Calculated properties

Crystal & System & Functional & Remark & Result \\
\hline
H_i in the interfacial region of SiO2 on Si(110) & host a-SiO2, depth from interface 2: 3.0 Å, bonded neighbors: 1 O at q = +1, 1 Si at q = -1 & hybrid DFT (HSE06) & one site in one model; one charge is only metastable; its depth differs with its charge; this method missed its lab check & transition level above valence band of Si (+1/-1) 1.30 eV; transition level below conduction band of Si (+1/-1) -0.17 eV; transition level above valence band of amorphous SiO2 (+1/-1) 4.89 eV; transition level below conduction band of amorphous SiO2 (+1/-1) 2.58 eV \\
near-interfacial V_N (F added) in Si3N4/Si(001) & 0.3 Å from interface 1 on the amorphous Si3N4 side & TASK & one site in one model; the defect moves or rebonds away from this site; includes a wider rearrangement of the stack; its depth differs with its charge; the same calculation in HSE06 missed its lab check & transition level above valence band of Si (+1/0) 0.31 eV \\